DFT results

intermetallic Ti<sub>5</sub>Sn<sub>4</sub> (11-20) in P6<sub>3</sub>/mcm, no. 193
functional: DFT (r2SCAN)
γ<sub>surf</sub>: 1.3 J/m²

K2PtIn in P4/nmm
functional: DFT (r2SCAN)
bulk modulus K: 15 GPa

cubic perovskite BaO<sub>3</sub>Si
functional: hybrid DFT (HSE06)
calculated direct band gap: 3.26 eV

Ni<sub>2</sub>RhB (nickel rhodium boride) in Pnma, no. 62
functional: DFT (r2SCAN)
E<sub>f</sub>: -0.2 eV/atom

ScSi2 in I41/amd, (105) surface
functional: DFT (r2SCAN)
γ<sub>surf</sub>: 1.3 J/m²

NdSe<sub>2</sub> (neodymium selenide) in P2<sub>1</sub>/c, no. 14, (212) slab
functional: r2SCAN+rVV10
γ<sub>surf</sub>: 0.8 J/m²

monoclinic Ag<sub>3</sub>O<sub>4</sub>V
functional: r2SCAN+rVV10
E<sub>f</sub>: -1.3 eV/atom

CsLaCdS3 in Cmcm
functional: r2SCAN+rVV10, without spin-orbit coupling, at 300 K
conduction-band density of states effective mass: 0.37 mₑ
density of states effective mass of holes m<sub>dh</sub>: 8.30 mₑ